Simulation summary

formula, system, functional, remark, isotropic component of the ¹⁷⁷Hf hyperfine tensor [MHz], dipolar ¹⁷⁷Hf hyperfine coupling constant T (A∥ = a_iso + 2T) [MHz]
baddeleyite-type HfO2, "Ti_i defect, charge +1, spin 1/2, about Ci symmetry, nucleus: Hf with 7 O at 2.05 to 2.24 Å, 2.96 Å from the atom with the most spin, mean of 2 alike", DD-PBE0 on HSE06 geometries, hardly checked against measurements for such a metal; the isotropic part lacks core polarization, -7.13, 1.29